At the scalar-relativistic r2SCAN level, a two-atom system of uncharged Mg and Si in free space (lowest of the calculated electronic states) shows a highest occupied orbital energy (1.4 Å apart) of -4.66 eV, a highest occupied orbital energy (1.5 Å apart) of -4.43 eV, a highest occupied orbital energy (1.6 Å apart) of -4.74 eV, a highest occupied orbital energy (1.8 Å apart) of -4.88 eV, a highest occupied orbital energy (2 Å apart) of -5.05 eV and a highest occupied orbital energy (2.2 Å apart) of -4.88 eV.
According to rev-vdW-DF2, the elementary step AlFI* + * → AlF* + I* on Al3Ta(110) with Al termination (remark: the saddle has no imaginary mode on a rigid slab) has a Al-I distance in the transition state (breaking bond) of 4.87 Å, a net Bader charge on the adsorbate in the transition state of -0.98 e and a zero-point correction to the forward barrier of -0.02 eV.
According to DFT (r2SCAN), Al [Fm-3m] (under uniaxial tension along [100], all other stress components relaxed) (remark: past the first instability in r2SCAN) has a volume change (at 35% tensile strain) of 23.4 % and a volume change (at 37.5% tensile strain) of 25.4 %.
According to ωB97X-D3(BJ), the exchange reaction YCl3(g) + Al(CH3)3(g) → Y(CH3)Cl2(g) + Al(CH3)2Cl(g) has a Y-Cl distance (reacting bond in the first reactant) of 2.43 Å, a Y-Cl Mayer bond order (reacting bond in the first reactant) of 1.02, a Hirshfeld charge on the Y in the first reactant of 0.87 e, a Al-C distance (reacting bond in the second reactant) of 1.96 Å, a Al-C Mayer bond order (reacting bond in the second reactant) of 1.05 and a Hirshfeld charge on the Al in the second reactant of 0.59 e.
According to r2SCAN+rVV10, the band of the rock of CH3 bonded to Si (mixed with the antisymmetric Si-C stretch of CH3 bonded to Si; the 2nd highest in wavenumber of 3 such; 2 modes per cell) at the reacting site after the step O-H* + SiMe3(NMe2) → O-SiMe3* + HNMe2 on dried non-crystalline SiO2 with strained, surface-exposed Si and an areal density of 1.4 free OH per nm² (1.5 nm² per periodic cell) (remark: not checked against measurements; one small patch, and a learned potential made the glass; the product may have lower forms) has an infrared intensity (per cell, field normal to the surface) of 17 km/mol.
According to r2SCAN+rVV10, an O atom (bonded to C; accepting 2 H bonds from O) of intact adsorbed CF3COOH on hydroxylated α-Al2O3 (0001) facet with bridge-bonded OH at a surface concentration of 15.3/nm² (adsorbate coverage of 0.73 per nm²) (remark: partly dissociated, with a bond stretched by over 18%) has a bond length O-C of 1.23 Å, a shortest hydrogen-bond length from H to its acceptor (accepted from O) of 1.93 Å and a height above the adsorbate-free surface's top heavy atom of 2.5 Å.
According to LAK on r2SCAN geometries, an O vacancy (charge +1; the missing O was bonded to 1 In, 1 Ga and 2 Zn; nearest metals Ga at 1.7 Å, Zn at 2.1 Å, Zn at 2.2 Å, In at 2.4 Å and Zn at 3.5 Å) in amorphous In-Ga-Zn oxide (In:Ga:Zn = 4:2:3) (remark: not checked against measurements; a learned potential made the glass; this form is never the stable one in HSE06) has a standard deviation of the whole ESR pattern from In, Ga and H hyperfine splittings of 74.3 mT, a standard deviation of the whole ESR pattern from In, Ga and H hyperfine splittings (without the nucleus that adds most) of 14.3 mT and a participation ratio of the spin (as a share of a cell of about 170 atoms) of 0.044.
According to rev-vdW-DF2, the reaction Ni(acac)2* → Ni(acac)* + acac* on Al/Ni-terminated NiAl(110) precovered with 12.2 Al per nm² (1.64 nm² cell, acac: acetylacetonate) (remark: the barrier may be far too high, as the path may not begin at the reactant's lowest pose; the saddle has no imaginary mode on a rigid slab; the saddle is mainly another motion than the bond's breaking) has a Ni-O distance in the transition state (breaking bond) of 2.01 Å, a net Bader charge on the adsorbate in the transition state of -3.00 e and a zero-point correction to the forward barrier of 0.01 eV.
According to LAK ΔSCF on r2SCAN geometries, an O atom (of a hydroxyl; neighbours Zn at 1.91 Å (which has 3 O), In at 2.11 Å (6 O), Zn at 2.40 Å (5 O); H at 0.998 Å; 1.0 Å from the defect) at interstitial H (charge -1; as a hydroxyl; nearest metals Zn at 2.2 Å, Zn at 2.4 Å, In at 2.8 Å, Ga at 2.9 Å and Zn at 3.1 Å) in a-InGaZnO4 (remark: a learned potential made the glass; metals trap two of the electrons, and in HSE06 such forms are almost never as stable as charge +1; includes a lasting rearrangement of the glass; without the cell's charged background, about 0.2 eV higher per unit of positive charge) has a core-level O 1s binding-energy shift (relative to its element's mean in the defect-free film) of 0.77 eV.
At the LAK + Landauer transport level, S at the Σ3 (112)[1-10] symmetric tilt grain boundary (coherent twin) in bcc Mo (substituting for Mo, 2.74 solute atoms per nm²) (remark: the same calculation in r2SCAN missed its lab check on pure metals' clean boundaries; may not be converged) shows a specific resistance added to the clean boundary's of 0.282 fΩ m², a specific resistance of 0.959 fΩ m², a mean electron reflection probability of 52.5 % and a Landauer conductance per area of 0.5477 ×10¹⁵ S/m².
According to PBEsol ΔSCF on r2SCAN+rVV10 geometries, an F atom (bonded to Si of the surface; one of 2 alike) of reacted XeF2 (split into Xe (with no bond to the surface) and 2 × F (on Si)) on bare CoSi2(111), ending in a Si-Co-Si trilayer (coverage 0.91 per nm²) (remark: not checked against measurements; other products may be lower) has a core-level F 1s binding-energy shift (relative to F bonded to Xe in gaseous XeF2, after adding the adsorbate-free surface's work function) of -1.60 eV.
At the PBE0-D3(BJ) level, gaseous BiMe2(NHtBu) shows a dipole moment of 0.88 D, a HOMO energy of -6.19 eV, a calculated HOMO-LUMO gap of 5.90 eV, a zero-point energy of 548.6 kJ/mol, a standard entropy at 298 K of 480 J/(mol K) and a harmonic wavenumber of the strongest infrared band of 3114 cm-1.
According to r2SCAN+rVV10, MoO2Cl2 adsorbed on a full inhibitor layer of ethanol (bound by EtOH + OH* → C2H5O* + H2O; 4.7 per nm²) on a-Ta2O5 with an OH site density of 4.7 sites/nm² (in-plane cell area 1.27 nm²) (remark: not checked against measurements; one patch of a glass that a learned potential made; the slab has a lower form) has a molecular adsorption energy (negative if bound) of -0.89 eV.
At the transition-state theory on rev-vdW-DF2//r2SCAN+rVV10 level, the reaction OctSH → C8H17S* + H* (by C-H scission; OctSH = 1-octanethiol) on clean (0001) facet of Ru (lateral cell area 1.57 nm², under 10 Pa of gas) (remark: this method missed its lab check on sticking probabilities; assumes that the H is carried off; crowded by its periodic images; with estimated vibrations) shows a log10 of the net rate per site in s⁻¹, ignoring competing reactions (150 °C) of 4.2, a log10 of the net rate per site in s⁻¹, ignoring competing reactions (250 °C) of 4.3, a log10 of the net rate per site in s⁻¹, ignoring competing reactions (350 °C) of 4.2 and a log10 of the net rate per site in s⁻¹, ignoring competing reactions (450 °C) of 4.2.
According to DFT (r2SCAN), an added Au atom in a-TaC (relaxed from the largest voids, site-averaged) (remark: a learned potential made the glass) has a Bader charge of Au (at rest) of -0.65 e, a Bader volume of Au (at rest) of 20.1 Å³, a magnetic moment of Au (at rest) of 0.0 μB and a distance from Au to its nearest atom (at rest) of 2.32 Å.
At the hybrid DFT (HSE06) level, tetragonal (P42/nmc) ZrO2 with Ba on 6.25% of the cation sites and compensating vacancies on 3.12% of the O sites (stress-free, one quasi-random Zr30Ba2O62 cell) (remark: not checked against measurements; the tetragonal cell is distorted, and is tetragonal only on average) shows a mean optical permittivity of 4.63.
According to HISS + transition-state theory with a kT/h prefactor, a Si•(Si₂Ge) dangling bond near the HfO2/SiO2/Si0.75Ge0.25(001) interface with the Si0.75Ge0.25 held to the Si in-plane lattice (0.4 Å into the Si0.75Ge0.25 from interface 1, the upper (001) face of Si0.75Ge0.25 against SiO2, total charge 0, reaction: Si• + H2O → Si-OH + H) (remark: one path at one site in one model; the released atom ends up bonded, not free; the start differs between HSE06 and r2SCAN; not checked against measurements) has a log10 of the zero-point-corrected forward rate per second (at 125 °C) of 1.5 and a log10 of the zero-point-corrected forward rate per second (at 400 °C) of 6.4.
According to RPBE, a single Cu adatom at an A-type step on Cu(111) with Mg in every other edge site (remark: the same calculation in r2SCAN+rVV10 missed its lab check on barriers; the adatom is metastable, as it's lower once it enters or rearranges the surface; the added element's arrangement is assumed) has a hopping barrier on the upper terrace of 0.085 eV, a hopping barrier along the step's foot of 0.314 eV, a barrier for descending the step by a hop, from its upper edge of 0.474 eV, a Ehrlich-Schwoebel barrier by a hop (descent saddle less terrace saddle) of 0.223 eV, a barrier for descending the step by exchange, from its upper edge of 0.215 eV and a Ehrlich-Schwoebel barrier by exchange (descent saddle less terrace saddle) of -0.037 eV.
According to DFT (r2SCAN), a freestanding 0.6 nm (001) film of PtSi [Pnma] (8-atomic-layer slab, Si-terminated on both sides, unrelaxed spacing of 0.66 Å to the subsurface Pt layer) (remark: this method missed its lab check on elements' work functions) has a work function of 4.81 eV.
At the DFT (r2SCAN) level, face-centered cubic Ir(111) coated with a thin melt-quenched SiOCH film (layer areal density 55 atoms/nm², average of 2 samples, 102 Å² in-plane cell) (remark: not checked against measurements; a learned potential made the layer) shows a fraction of reflected electrons that keep their in-plane wavevector of 0.38 and a fraction of electrons reflected into another band of 0.49.
According to HSE06 on r2SCAN+rVV10 geometries, vacancy-compensated Gd-doped Pca2₁ ZrO2, Gd on 6.25% of cation sites and vacancies on 1.56% of O sites (unstressed, a single quasi-random Zr30Gd2O63 supercell, uniform P reversal in which polar and spacer layers trade places) (remark: not checked against measurements) has a switching barrier of 20.4 meV per formula unit.
At the B2GP-PLYP-D3(BJ)//ωB97X-D3(BJ) level, the gas-phase dissociative ionization e⁻ + C3F6 → CF3CFCF⁺ (rearranged) + F + 2 e⁻ (parent molecule: hexafluoropropene) (remark: this method's mean absolute error is over its lab check's limit) shows a thermochemical threshold energy at 0 K of 12.73 eV.
At the rev-vdW-DF2 level, free-standing monolayer WS2 (2H) under 2% biaxial compression (remark: such values missed their lab check) shows a valence band maximum relative to the vacuum level of -5.84 eV.
According to ωB97X-D3(BJ), the gas-phase reaction Hf(CH3O)(MeCp)2(CH3) + SiH3OH → Hf(OSiH3)(MeCp)2(CH3) + CH3OH (second reactant: a molecular model of a lone silanol, in its smallest model; surface modeled: silica) has a Hf-O distance (reacting bond in the first reactant) of 1.95 Å, a Hf-O Mayer bond order (reacting bond in the first reactant) of 1.03, a Hirshfeld charge on the Hf in the first reactant of 0.56 e, a H-O distance (reacting bond in the second reactant) of 0.96 Å and a H-O Mayer bond order (reacting bond in the second reactant) of 0.94.
According to LC-ωPBE-D3(BJ)/SMD//B3LYP-D4, the breaking of the Si-O bond in a cluster model of SiO2, SiF3-OSi(OH)3, on reaction with NH2O⁻ in the aqueous phase (plus 3 explicit H2O, etchant conc. 1 M, proceeding associatively on a path other than the lowest found) (remark: this method missed its lab check) has a Gibbs energy barrier at 25 °C (largest rise from the reactants or any minimum reached first) of 55.4 kJ/mol.
At the ωB97M-V//r2SCAN+rVV10 level, the reaction N-H* + HfCl4 → N-HfCl3* + HCl (first ligand exchange) on β-Si3N4(0001) surface with 6.0 NH2/nm² and 6.0 NH/nm² (in-plane supercell area 1.50 nm²) (remark: not checked against measurements) shows a reaction energy (from the separated reactants to the separated products) of -0.42 eV, a reaction energy (from the separated reactants to the separated products, at the best site found) of -0.94 eV, a reaction energy (from the separated reactants to the adsorbed products, before desorption) of -0.82 eV and a desorption energy of the gaseous product of 0.40 eV.
At the harmonic transition-state theory on r2SCAN+rVV10//rev-vdW-DF2 level, the surface reaction N(CH3)2(a) → CH3NCH2(a) + H(a) on the Si termination of hexagonal MoSi2(10-11) (remark: the same calculation in rev-vdW-DF2 missed its lab check on barriers) shows a log10 of the forward rate constant in s⁻¹ (200 °C) of 2.9, a log10 of the forward rate constant in s⁻¹ (300 °C) of 4.7, a log10 of the forward rate constant in s⁻¹ (400 °C) of 6.0 and a log10 of the backward rate constant in s⁻¹ (300 °C, per site at unit coverages) of 2.4.
According to ωB97M-V//r2SCAN+rVV10, the reaction BuNH2 → C4H10N* + H* (by N-H scission; BuNH2 = butylamine) on a-HfO2 with an OH site density of 6.7 sites/nm² (in-plane cell area 1.19 nm²) (remark: not checked against measurements; one patch of a glass that a learned potential made) has a reaction energy (from the separated reactants to the adsorbed products) of -0.42 eV.
At the B2GP-PLYP-D3(BJ)//ωB97X-D3(BJ) level, the gas-phase dissociative electron attachment e⁻ + ZnMe(NMe2) → Zn(NMe2)⁻ + CH3 (remark: not checked against measurements) shows a thermochemical threshold energy at 0 K of 1.81 eV.
According to rev-vdW-DF2, the band of the bend of GeH bonded to Ge and two Si (2 modes per cell) at the reacting site after the step SbH3(g) → SbH2* + H* (at the two atoms of one dimer (bare Ge and bare Ge)) on Si (001) (2×1 phase, H-capped elsewhere) (2.4 nm² per periodic cell) (remark: not checked against measurements; the product may have lower forms) has an infrared intensity (per cell, field normal to the surface) of 0.5 km/mol.
At the r2SCAN+rVV10//rev-vdW-DF2 level, the reaction Ti(NH3)F4* → Ti(NH3)F3* + F* on N/Ti-terminated TiN(100) (remark: the same calculation in rev-vdW-DF2 missed its lab check) shows an activation barrier from the adsorbed reactant of 1.60 eV.
According to r2SCAN ΔSCF on HSE06 geometries, the mean line of the regular Hf atoms inside the amorphous HfO2 in a stack of a-HfO2 on a-InGaZn4O7 (remark: one small model of the interface) has a difference of the Hf 4f binding energy from that of gaseous HfF4 (the solid's counted from the valence band maximum of amorphous InGaZn4O7, and the gas's from the vacuum level) of -10.72 eV.